We ran PBEsol on AlGaPAs in Pmm2 (1 + 1 superlattice) and found that its avg. distance from Al to its 4 NNs is 2.409 Å.
When Ga2AlInO6 in Pm (2 + 2 superlattice) is calculated with PBEsol, the avg. distance from Al to its 4 NNs is 1.860 Å and the avg. distance from In to its 4 NNs is 2.059 Å.
We ran PBEsol on Al4P2AsSb in Cm and found that its avg. distance from Al to its 4 NNs is 2.469 Å.
When monoclinic AlGaB$_{4}$N$_{6}$ in Pm, monoclinic (1/1 SL) is calculated with r2SCAN, the avg. distance from Al to its 4 NNs is 1.798 Å and the avg. distance from Ga to its 4 NNs is 1.849 Å.